Calculated properties

RuTaAs (Pnma, No. 62) was studied in HSE06, where its bandgap calculated with spin–orbit coupling (SOC) equals 0.00 eV.

Within r²SCAN, SnIn2Mg9 (P4/mmm, No. 123) is found to have an average Bader charge of Mg of 1.15 e, an average Bader charge of In of -3.49 e and an average Bader charge of Sn of -3.41 e.